DFT results

mBEEF run on YScAu₂Ga₂ (#164), (11-20) slab, slab thickness = 8.8 Å (remark: doubtful: it includes the strain energy of another functional's geometry) finished: γ_surf = 1.5 J m-2
r2SCAN meta-GGA run on GdLa3O (Cmmm), Y substituting for Gd, 1 in 6 finished: substitutional energy = 0.0 eV
SevenNet-0 (machine-learned potential) run on OsRuP₄ (#10), (110) slab, slab thickness = 7.5 Å finished: γ_surf = 0.6 J m-2
r2SCAN meta-GGA run on ordered Ta₀.₂₅Nb₀.₇₅Ru (#123), (110) slab, slab thickness = 10.7 Å finished: γ_surf = 2.4 J m-2
r2SCAN+D3(BJ) run on ZnPS₃ (#2) finished: calculated lowest direct band-gap energy E_dir = 3.278 eV
r2SCAN meta-GGA run on V7Ru5 (Cmmm), (010) surface, 12.6 Å film finished: calculated band gap = 0.0 eV
r2SCAN meta-GGA run on Ba3Pt7Ga2 (C2/m), (100) surface, 9.2 Å film finished: γ_surf = 1.0 J m-2
r2SCAN+D3(BJ) run on ordered AlP₀.₂₅As₀.₇₅ (#31), neutral P antisite on the Al site (site 2 of 4), 32 atoms per supercell finished: calculated largest E_g near the Fermi energy = 0.657 eV, calculated energy separation between the highest filled and lowest empty states = 0.117 eV
HSE06 hybrid DFT run on MgZrPtPd (#216) finished: D(E) averaged from about 0.4 eV below to about 0.4 eV above E_F = 0.492 states/eV per atom
r2SCAN meta-GGA run on MgZn₂O₃ (#6), Al incorporated on the Zn sublattice (site 4 of 4), substitution level 1/16 finished: substitutional energy = -2.7 eV
r2SCAN meta-GGA run on CaRhGeSi₂ (#107), neutral Ca vacancy, 25 atoms per supercell finished: average outward relaxation of the first-neighbor shell around the defect = -0.036 Å, maximum host-atom displacement = 0.132 Å
r2SCAN meta-GGA run on Zr₆NO₂ (#58), neutral O vacancy, 36 atoms per supercell finished: average outward relaxation of the first-neighbor shell around the defect = 0.039 Å, maximum host-atom displacement = 0.056 Å
GGA-PBEsol run on Sr₂GeS₄ (#11), Pb incorporated on the Sr sublattice (site 2 of 2), substitution level 1/8 finished: substitutional energy = 3.5 eV
GGA-PBEsol run on Au3Cu, (0001) film, about 12 Å thick ({0001} on the underlying hexagonal axes), with Ag for the outermost Au (remark: doubtful) finished: D(E) averaged from about 0.2 eV below to about 0.2 eV above E_F = 0.505 states/eV per atom
BLYP run on Cu₂ZnHfS₄ (#111) finished: calculated band gap = 0.9 eV
GGA-PBEsol run on Ti5Cu3Al2 (P3m1), neutral Cu vacancy (site 3 of 3), 40-atom cell finished: D(E) averaged from about 0.4 eV below to about 0.4 eV above E_F = 0.881 states/eV per atom